Simulation summary

LiCo3Ni4Si14 [#12], (30-1) slab, non-spin-polarized by r²SCAN → electron work function 4.47 eV
ZrTiN2 [R-3m], (10-14) surface by GGA-PBEsol → electron work function 2.59 eV